First-principles data

alpha-Al2O3 (R-3c), C on O's site next to N on O's site, charge +1, spin 1, about C1 symmetry, nucleus: Al with 5 O at 1.86 to 1.99 Å and 1 C at 2.02 Å, 2.02 Å from the atom with the most spin; r²SCAN on HSE06 geometries (remark: the ground state is unsure; the sign means little, as η is near 1); ²⁷Al quadrupolar coupling constant: -4.54 MHz